Calculated properties

WFe2Al (Fm-3m), (110) surface, 8.3 Å film | vdW-DF (remark: not the ground state) | net magnetization: 0.22 μB per atom
Li₂VAlO₄, (100)-oriented slab, ~10 Å thick, indexed on the ordered crystal's axes, outermost V replaced by Cr | r²SCAN | net magnetization: 0.30 μB per atom
VSe₂ (P-3m1), nanosheet, 3-layer-thick film | LDA (remark: not the ground state) | net magnetization: 0.00 μB per atom
RhCo₂Ni₂ (Immm) | r2SCAN+rVV10 | net magnetization: 1.21 μB per atom
C14 Laves phase TaCo₂(10-10), thickness t = 12.4 Å | r2SCAN+rVV10 | net magnetization: 1.01 μB per atom
VTaTe₄ (P2/m), nanosheet, 1L | LDA (VWN) | net magnetization: 0.19 μB per atom
Fe₂Co, (010)-oriented slab, thickness ≈ 8 Å, indexed as {110} in the underlying cubic cell, Al substituted for the outermost Fe | PBE | net magnetization: 1.22 μB per atom
Co (Fm-3m) | PBEsol | net magnetization: 1.63 μB per atom [experiment: saturation moment per atom 1.7 μB (fcc, bulk phase value)]
Ni (Fm-3m), (110) surface, 3.7 Å film | PBEsol | net magnetization: 0.78 μB per atom
AgIr (P4/mmm) | LDA (remark: doubtful) | net magnetization: 0.00 μB per atom
NaCrS₂ (P-3m1) | PBE+U | net magnetization: 0.75 μB per atom
MnCoO₂ (P-3m1) | PBEsol | net magnetization: 1.06 μB per atom